| Compound | Space group | Method | Remark | K/μ | Longitudinal sound velocity [km/s] | Transverse sound velocity [km/s] | Average elastic wave velocity v$_m$ [km/s] | Debye temperature T$_D$ [K] | κ$_{ph}$,min [W m-1 K-1] |
|---|---|---|---|---|---|---|---|---|---|
| Ca$_2$NiPtZn | Imm2 | DFT (r2SCAN) | metallic, and in good metals electrons carry most of the heat | 2.28 | 4.27 | 2.25 | 2.51 | 276 | 0.66 |